DFT results

Within DFT (PBEsol), Sb3Al2N3P2 (space group No. 8) is found to have a heat of formation of -0.10 eV atom⁻¹.